Simulation summary

Bi3Al5Se3 (Pmm2) by PET-MAD-S 1.6 (machine-learned potential) => formation energy per atom -0.39 eV atom⁻¹
Ir2NiTa (I-4m2) by MS-B86bl => formation energy per atom -0.42 eV atom⁻¹
Sb2OSTe (C2/m) by HSE06+D3(BJ) => formation energy per atom -0.57 eV atom⁻¹
CoCs2S2F (P-3m1) by DFT (r2SCAN) => formation energy per atom -1.37 eV atom⁻¹
Sr2TaNO3 (Cmcm) by DFT (LDA) (remark: doubtful: it includes the strain energy of another functional's geometry) => formation energy per atom -2.91 eV atom⁻¹
Ag2P2O7 (C2/m) by DFT-PBEsol => formation energy per atom -1.45 eV atom⁻¹
WNbTe4 (Cm) by rVV10 => formation energy per atom -0.19 eV atom⁻¹
Pt5Ge (C2/m) by PET-OMat-S (machine-learned potential) => formation energy per atom -0.17 eV atom⁻¹
TiScN (P-6m2) by PET-OMAD-S (machine-learned potential) => formation energy per atom -1.29 eV atom⁻¹
BiMg2AsO6 (Cmcm) by r2SCAN+D3(BJ) (remark: doubtful: it includes the strain energy of another functional's geometry) => formation energy per atom -2.11 eV atom⁻¹
HgNa2SiS2Se2 (Fmm2) by DFT (LDA) => formation energy per atom -0.72 eV atom⁻¹
CdHg2In3Sb3Te3 (Cm) by DFT (LDA) (remark: doubtful: it includes the strain energy of another functional's geometry) => formation energy per atom -0.14 eV atom⁻¹